DFT results

r2SCAN on r2SCAN+rVV10 geometries predicts that a C atom (in C6H15NSi; bonded to 3 H and C; one of 3 alike) of reacted SiH3(NiPr2) (split into C6H16NSi (on W) and H (on W)) on pristine W(110) (coverage 0.88 per nm²) (remark: other products may be lower; the hole is probably overscreened in this small cell; a charge-transfer final state, so the main line may lie higher) has a Bader charge of C (with the core hole, counting its charge) of -1.09 e and an adsorbate's gain of Bader electrons with the core hole (which overstates the charge transfer) of 0.56. r2SCAN on r2SCAN+rVV10 geometries gives a C atom (bonded to 2 H and 2 C; one of 2 alike) of intact adsorbed BuNH2 on dried amorphous SiO2, with strained, exposed Si and 1.4 free OH per nm² (coverage 0.69 per nm²) (remark: one small patch, and a learned potential made the glass; the surface is metastable, as it has a lower form) a Bader charge of C (ground state) of 0.06 e, a Bader charge of C (with the core hole, counting its charge) of -1.09 e, an adsorbate's gain of Bader electrons with the core hole (which overstates the charge transfer) of 0.06 and a range of the initial-state C 1s shifts over the like atoms (highest less lowest) of 0.29 eV. r2SCAN on r2SCAN+rVV10 geometries predicts that a C atom (bonded to 3 H and N; one of 9 alike) of intact adsorbed Ta(NMe2)5 on pristine Rh(111) (coverage 1.01 per nm²) (remark: at best metastable, as a reacted form is lower) has a Bader charge of C (ground state) of 0.35 e and a range of the initial-state C 1s shifts over the like atoms (highest less lowest) of 0.29 eV. r2SCAN on r2SCAN+rVV10 geometries gives a C atom (bonded to 2 H, C and Si) of intact adsorbed Si(nPr)Cl3 on amorphous Al2O3 with 7.2 OH per nm² (coverage 0.90 per nm²) (remark: one small patch, and a learned potential made the glass; the surface is metastable, as it has a lower form; at best metastable, as a reacted form is lower; a bond of the surface opens) a Bader charge of C (ground state) of -0.70 e, a Bader charge of C (with the core hole, counting its charge) of -1.39 e and an adsorbate's gain of Bader electrons with the core hole (which overstates the charge transfer) of 0.09. r2SCAN on r2SCAN+rVV10 geometries gives a C atom (in C2H6Si; bonded to 3 H and Si; one of 2 alike) of reacted SiMe2Cl2 (split into C2H6Si (on Ru) and 2 × Cl (on Al and Ru)) on pristine RuAl(110) (coverage 1.00 per nm²) (remark: other products may be lower) a Bader charge of C (ground state) of -0.68 e, a Bader charge of C (with the core hole, counting its charge) of -1.38 e and an adsorbate's gain of Bader electrons with the core hole (which overstates the charge transfer) of 0.68. r2SCAN on r2SCAN+rVV10 geometries predicts that a C atom (bonded to 3 H and C; one of 4 alike) of intact adsorbed Si(OEt)4 on hydroxylated m-HfO2(-111) slab with 2.3 singly coordinated and 2.3 bridge-bonded OH groups per nm² of surface (coverage 0.76 per nm²) has a Bader charge of C (ground state) of 0.08 e, a Bader charge of C (with the core hole, counting its charge) of -1.11 e, an adsorbate's gain of Bader electrons with the core hole (which overstates the charge transfer) of 0.10 and a range of the initial-state C 1s shifts over the like atoms (highest less lowest) of 0.19 eV. r2SCAN on r2SCAN+rVV10 geometries predicts that a C atom (in C5H5Ru; bonded to H, 2 C and Ru; one of 5 alike) of the adsorbed product of the step N-H* + RuCp2 → N-Ru(C5H5)* + CpH on NH2/NH-terminated β-Si3N4(0001) with 6.0 NH2 nm⁻² and 6.0 NH nm⁻² (coverage 0.67 per nm²) (remark: the product may have lower forms) has a Bader charge of C (ground state) of -0.12 e, a Bader charge of C (with the core hole, counting its charge) of -1.18 e, an adsorbate's gain of Bader electrons with the core hole (which overstates the charge transfer) of 0.30 and a range of the initial-state C 1s shifts over the like atoms (highest less lowest) of 0.18 eV. r2SCAN on r2SCAN+rVV10 geometries predicts that a C atom (in C8H10ORu; bonded to H, 2 C and Ru; one of 5 alike) of reacted RuCpEt(CO)2 (split into C8H10ORu (on Ru) and CO (on Ru)) on pristine Ru(0001) (coverage 0.99 per nm²) (remark: other products may be lower; a charge-transfer final state, so the main line may lie higher) has a Bader charge of C (with the core hole, counting its charge) of -1.23 e and an adsorbate's gain of Bader electrons with the core hole (which overstates the charge transfer) of 0.81. r2SCAN on r2SCAN+rVV10 geometries gives a C atom (in C6H18N3Ti; bonded to 3 H and N; one of 6 alike) of the adsorbed product of the step Ti(NMe2)4 → Ti(NMe2)3* + NMe2* on Mo(110) surface with a 1/2 ML (2×1) oxygen overlayer in threefold sites (coverage 0.89 per nm²) (remark: the product may have lower forms) a Bader charge of C (ground state) of 0.36 e, a Bader charge of C (with the core hole, counting its charge) of -0.75 e, an adsorbate's gain of Bader electrons with the core hole (which overstates the charge transfer) of 0.51 and a range of the initial-state C 1s shifts over the like atoms (highest less lowest) of 0.37 eV. RPBE gives vacancy-trapped carbon in Ni (Fm-3m, No. 225) (ferromagnetic, C next to 6 Ni) a Bader charge of C of -0.82 e, a Bader volume of C of 7.4 Å³, a magnetic moment of C of 0.02 μB and a change in total magnetic moment from the perfect crystal of -3.2 μB. r2SCAN on r2SCAN+rVV10 geometries predicts that a C atom (bonded to F and 2 C, and to Co of the surface) of intact adsorbed hexafluorobutadiene on pristine Co(0001) (coverage 1.19 per nm²) has a Bader charge of C (ground state) of 0.50 e, a Bader charge of C (with the core hole, counting its charge) of -0.55 e and an adsorbate's gain of Bader electrons with the core hole (which overstates the charge transfer) of 0.97. DFT (r2SCAN) predicts that the O_C–O_C pair in 4H-SiC (4H polytype, charge +2, on the C site with 4 Si at 1.88 to 1.90 Å) has a Bader charge of C (one atom 4.3 Å from the defect's centre) of -2.73 e. r2SCAN on r2SCAN+rVV10 geometries predicts that a C atom (in C14H17Ru; bonded to H, 2 C and Ru; one of 8 alike) of the adsorbed product of the step Ru(EtCp)2 → C14H17Ru* + H* (Ru(EtCp)2 dissociates at a C-H bond of an ethyl's CH3) on Ir(111) surface with a 1/4 ML (2×2) oxygen overlayer in fcc hollow sites (coverage 0.98 per nm²) (remark: the product may have lower forms) has a Bader charge of C (ground state) of -0.13 e and a range of the initial-state C 1s shifts over the like atoms (highest less lowest) of 0.20 eV. r2SCAN on r2SCAN+rVV10 geometries gives a C atom (in C7H7O; bonded to 3 C) of reacted benzaldehyde (turned into C7H7O (with H from the slab, on Si)) on Si(100)-(2×1) with the dangling bond of every dimer atom saturated by one H (coverage 0.85 per nm²) (remark: other products may be lower) a Bader charge of C (ground state) of -0.09 e, a Bader charge of C (with the core hole, counting its charge) of -1.21 e and an adsorbate's gain of Bader electrons with the core hole (which overstates the charge transfer) of 0.10. r2SCAN on r2SCAN+rVV10 geometries gives a C atom (bonded to H, C and S, and to Ti of the surface; one of 2 alike) of intact adsorbed thiophene on pristine TiN(100) (coverage 0.86 per nm²) a Bader charge of C (ground state) of -0.36 e, a Bader charge of C (with the core hole, counting its charge) of -1.10 e and an adsorbate's gain of Bader electrons with the core hole (which overstates the charge transfer) of 0.64. r2SCAN on r2SCAN+rVV10 geometries predicts that a C atom (in C5H9O2; bonded to 2 O and C) of reacted tBuCOOH (split into C5H9O2 (on Zr) and H (on O)) on hydroxylated monoclinic ZrO2(-111), with 4.5 bridging OH per nm² (coverage 0.75 per nm²) (remark: other products may be lower; less sure, as electrons probably drifted into a level that the hole pulls down) has a Bader charge of C (with the core hole, counting its charge) of 0.48 e and an adsorbate's gain of Bader electrons with the core hole (which overstates the charge transfer) of 0.23.